crystal; symmetry; system; functional; result
RbNa2ScCl6; C2; -; DFT-HSE06; computed energy band gap 5.85 eV
SrCu4P3; P4/mmm; -; DFT-r2SCAN; "rigidity modulus 55 GPa; Young's modulus 141 GPa"
Mn8Co; I4/mmm; -; r²SCAN, from the optical spectrum; ħω_p (Drude) 3.52 eV
ZnAlPS; R3m; -; DFT-PBEsol; bulk modulus 81 GPa
Zr2CuSb3; P-4m2; -; r²SCAN+rVV10; "ratio of the second-largest to the largest principal plasma energy 1; solar absorptance α_s (flat surface) 49 %; visible light transmission (VLT) at 10 nm film thickness 31 %; quasi-static Q_LSPR (−ε_1/ε_2) at 1064 nm 0.00; 1064 nm reflectivity 56 %; absolute reflectance anisotropy between polarizations at 1064 nm 0 points"
ordered Mg0.5Cd0.5Se; I-42d; (103) slab; DFT-r2SCAN; surface energy 0.57 J/m^2
AlNb3O9; Pmc21; (110) slab; DFT-r2SCAN; surface energy 0.87 J/m^2
CaInN; P4/nmm; -; r²SCAN+rVV10; magnetization M 0.00 Bohr magnetons per atom